With LAK on r2SCAN geometries, we obtain for a Ga atom (bonded to 5 O at 1.85 to 2.05 Å) in amorphous InGaZnO4 of low density (5.53 g/cm³) (defect-free, quenched sample 1) (remark: such values missed their lab check; a learned potential made the glass) a NQCC C_Q for Ga-71 of -18.6 MHz.